DFT results

[r2SCAN] ordered Sr0.5Ca0.5ZrO3 (Imm2): average electron effective mass = 0.74 m_0
[PBE] Sb2GaP2As (Imm2): density ρ = 4.580 g/cc, mean distance to the closest neighbouring atom = 2.576 Å, lattice constant a = 3.939 Å, b = 3.990 Å, c = 20.77 Å, average distance from the Sb site to its 4 nearest neighbors = 2.737 Å